compound & system & functional & remark & ¹⁷O quadrupole coupling C_Q (eQV_zz/h) [MHz] \\
\hline
am-InGaZnO4 & O atom (bonded to 2 Ga and 1 Zn; 3.47 Å from the defect) at interstitial H (charge -1; as H on metal; nearest metals Zn at 1.7 Å, Ga at 1.7 Å, Ga at 3.1 Å, In at 3.4 Å and In at 3.4 Å) & HSE06 on r²SCAN geometries & such values missed their lab check; a learned potential made the glass; usually not the lowest form at this charge; includes a lasting rearrangement of the glass & 4.96 \\